Calculated properties

gas-phase dissociative ionization e⁻ + TaCl5(thf) → TaCl5 + THF⁺ + 2 e⁻, thf: tetrahydrofuran by ωB97M-V//ωB97X-D3(BJ) (remark: not checked against measurements) → Eth (thermochemical, 0 K) 10.38 eV
the gas-phase dissociative electron attachment e⁻ + Rh(O2CH)2 → Rh(O2CH) + O2CH⁻ by PBE0-D3(BJ)//ωB97X-D3(BJ) (remark: not checked against measurements) → Eth (thermochemical, 0 K) 0.50 eV
the gas-phase dissociative ionization e⁻ + SiCl2BrI → SiCl2I + Br⁺ + 2 e⁻ by B2GP-PLYP-D3(BJ)//ωB97X-D3(BJ) (remark: not checked against measurements) → Eth (thermochemical, 0 K) 15.42 eV
gas-phase DEA channel Ni(PF₃)₄ + e⁻ → Ni(PF₃)₃ + PF₃⁻ by B2GP-PLYP-D3(BJ)//ωB97X-D3(BJ) (remark: not checked against measurements) → Eth (thermochemical, 0 K) 2.35 eV